Computed values

GaSe monolayer on a polar CuBiP2Se6 monolayer, commensurate √3×√3/1×1 stack, 30° relative rotation, matching strain applied to the polar layer, its dipole moment directed away from GaSe, which faces its copper-free side
functional: optB86b-vdW
remark: not checked against measurements; sensitive to the choice of valence shells
interlayer binding energy: 19.47 meV/Å²
interlayer spacing between the facing atomic planes: 3.190 Å

stack of 5 WSe2 monolayers arranged as AbA BcB AbA CaC AbA, bottom-up stacking notation, uppercase anions
functional: optB86b-vdW
remark: not checked against measurements; sensitive to the choice of valence shells
interlayer binding energy (per interface): 24.83 meV/Å²